DFT results

Formula; Functional; Remark; Reaction energy (each species adsorbed separately) [eV]
elementary reaction Al(CH3)3F(ads) + ZrF3(ads) → Al(CH3)2F(ads) + Zr(CH3)F3(ads) on the Al-terminated (110) surface of ZrAl3 (D0_23); RPBE//rev-vdW-DF2; this method puts whole depositions too far uphill; -0.74